crystal & space group & theory & result \\
\hline
Ta₂CN & P4/mmm & DFT (r2SCAN) & average Bader charge of Ta 1.98 e; average Bader charge of C -2.07 e; average Bader charge of N -1.90 e \\
CsTl₂MoCl₈ & P2/m & r2SCAN+U+rVV10 & average Bader charge of Cs 0.86 e; average Bader charge of Tl 0.97 e; average Bader charge of Mo 1.82 e; average Bader charge of Cl -0.58 e \\
KNaZnP₂O₇ & P2₁/c & DFT (r2SCAN) & average Bader charge of K 0.91 e; average Bader charge of Na 0.89 e; average Bader charge of Zn 1.40 e; average Bader charge of P 3.86 e; average Bader charge of O -1.56 e \\
Ti2MnRh3 & Cmmm & DFT (r2SCAN) & average Bader charge of Ti 1.51 e; average Bader charge of Mn 0.69 e; average Bader charge of Rh -1.23 e \\